Simulation summary

We ran r2SCAN+rVV10 on AlSnO2 [P21/c] and found that its cell volume per atom is 13.8 Å3/atom.

We ran r2SCAN+rVV10 on SnSb2O7 [P21/c] and found that its cell volume per atom is 11.6 Å3/atom.

When NaCu2VO4 [I-42m] is calculated with r2SCAN+U+rVV10, the total magnetic moment per atom is 0.00 μB/atom.

We ran r2SCAN+rVV10 on Y3RuSb4 [R-3m] and found that its formation energy from the elements is -0.96 eV per atom.

We ran DFT (r2SCAN) on FrWCl7 [P21] and found that its cell volume per atom is 32.0 Å3/atom.

We ran r2SCAN+U+rVV10 on CrVF8 [Cmcm] and found that its formation energy from the elements is -2.85 eV per atom.

When W2MnB2 [P4/mbm] is calculated with DFT (r2SCAN), the bulk elastic modulus is 314 GPa.

We ran DFT (r2SCAN) on Hg2SeS4 [C2] and found that its cell volume per atom is 26.3 Å3/atom.

When Heusler Ni2ZnGe is calculated with DFT (r2SCAN), the bulk elastic modulus is 177 GPa.

When MgCoAlGeO6 [R-3] is calculated with DFT (r2SCAN), the shear modulus G is 134 GPa and the Young's modulus is 337 GPa.

When Cu3Pt2AlIr6S16 [I-42m] is calculated with hybrid DFT (HSE06), the Young's modulus is 144 GPa, the shear modulus G is 56 GPa and the bulk modulus (K) is 118 GPa.

When the (211) surface of Mn3Pd [Pmmn] is calculated with DFT (r2SCAN), the work function Φ is 4.44 eV.